Computed values

| compound | space group | case | method | remark | result |
|---|---|---|---|---|---|
| splitting of the SiF-Si surface dimer at its Si-Si bond by HF2⁻ dissolved in water, on a nine-atom Si(100) cage with added H termination that models silicon | - | 3 added explicit waters, c(etchant) = 1 mol/L, along the associative path | ωB97M-V/SMD//B3LYP-D4 | this method missed its lab check | gas-phase electronic part of the Gibbs energy barrier at 25 °C -76.1 kJ/mol; continuum solvation part of the Gibbs energy barrier at 25 °C 84.6 kJ/mol; zero-point part of the Gibbs energy barrier at 25 °C -4.5 kJ/mol; thermal enthalpy part of the Gibbs energy barrier at 25 °C 0.6 kJ/mol; entropic (-TΔS) part of the Gibbs energy barrier at 25 °C 53.5 kJ/mol |
| ordered Hf0.5Zr0.5O2 | P-1 | Cu_Zr defect, ordered structure, atoms exchanged with the bulk elements | hybrid DFT (HSE06) | a hybrid suits this metal reservoir poorly; not checked against measurements | formation energy with Fermi level at valence band top (charge -2) 14.88 eV; formation energy with Fermi level at valence band top (charge -3) 19.18 eV |